Calculated properties

| compound | symmetry | system | functional | remark | result | measured |
|---|---|---|---|---|---|---|
| trigonal Ta2MoSe2Te4 | P3m1 | - | rev-vdW-DF2 | - | density of states within about 0.2 eV of the Fermi level 0.828 states/eV per atom | - |
| SrMg6Al2 | P4/mmm | +1.5% biaxial strain in the (001) plane, other dimensions held | LDA | doubtful | density of states within about 0.2 eV of the Fermi level 0.406 states/eV per atom | - |
| NiAgAl3 | Cm | - | rev-vdW-DF2 | - | density of states within about 0.2 eV of the Fermi level 0.305 states/eV per atom | - |
| tetragonal SmTi2GaN | P4/mmm | at 3 GPa | PBEsol | - | density of states within about 0.2 eV of the Fermi level 1.880 states/eV per atom; spin polarisation near the Fermi level 64.06 %; largest spin moment on one atom 5.273 μB | - |
| HfZrIr2Co2In2 | P-4m2 | -2.4% biaxial strain in the (001) plane, other dimensions held | HSE06 | - | density of states within about 0.2 eV of the Fermi level 0.237 states/eV per atom; spin polarisation near the Fermi level 90.23 %; largest spin moment on one atom 1.573 μB | - |
| cubic VBiO3 | Pm-3m | on the lattice of AlBiO3 | r2SCAN+SOC | - | density of states within about 0.2 eV of the Fermi level 0.602 states/eV per atom; largest spin moment on one atom 1.443 μB; largest orbital moment on one atom, in size 0.068 μB | - |
| Zr2TaGe6 | C222 | - | AM05 | - | density of states within about 0.2 eV of the Fermi level 0.311 states/eV per atom | - |
| hexagonal YIr2In | P63/mmc | - | PBEsol | - | density of states within about 0.2 eV of the Fermi level 1.187 states/eV per atom | - |
| monoclinic Ni6Ga2In | C2/m | on the lattice of Ni6Ga2Al | HSE06 | - | density of states within about 0.2 eV of the Fermi level 0.399 states/eV per atom | - |
| HfTi3N2 | P4mm | +0.75% uniaxial strain along [001] | r2SCAN | - | density of states within about 0.2 eV of the Fermi level 0.456 states/eV per atom; energy relative to the unstrained cell 0.530 meV/atom; uniaxial stress, positive in tension 1.655 GPa | - |
| cubic silver | Fm-3m | - | r2SCAN | - | density of states within about 0.2 eV of the Fermi level 0.258 states/eV per atom; mean Fermi velocity 14.71 10⁵ m/s; shear modulus (Hill average) 29.95 GPa; Young's modulus (Hill average) 82.03 GPa; elastic constant C11 126.1 GPa; elastic constant C12 94.26 GPa | shear modulus 30.3 GPa (293 K, isotropic aggregate), Young's modulus 82.7 GPa (293 K, isotropic aggregate), C11 124 GPa (fcc, 298 K), C12 93 GPa (single crystal, 300 K) |
| hexagonal Pu2Co | P-62m | +3.6% biaxial strain in the (0001) plane | LDA | - | density of states within about 0.2 eV of the Fermi level 3.716 states/eV per atom; spin polarisation near the Fermi level 69.00 %; largest spin moment on one atom 4.750 μB | - |